Simulation summary

crystal & system & method & remark & result \\
\hline
Al-for-Hf substitution at the (010)-plane 180° ferroelectric domain wall in o-phase (Pca2_1) HfO$_2$ & polar layers in register with the tetragonal pattern kept, +1% biaxial strain normal to the polar axis, -1 charge state, defect at non-polar parent-cell coordinates (0, 0, 0), one defect per 53 Å² wall area & LDA on r²SCAN+rVV10 geometries & not checked against measurements; uncorrected for its images' field, which can attract the wall & defect-to-DW binding energy (positive means attraction) 0.444 eV; abs(ΔE) between the two domains 0.000 eV \\
the second transition state in the aqueous cleavage of the Si-O bond of Si(OSiH3)(OH)2-OSiH3 (a cluster model of SiO2) by acid hydrolysis with H3O⁺ & no further explicit waters, etchant at 1 mol/L, associative path; at this point: Si-O breaks & B3LYP-D4/C-PCM & - & Si–O distance to the leaving group 2.361 angstrom; modulus of the imaginary frequency ω$_i$ 129 1/cm \\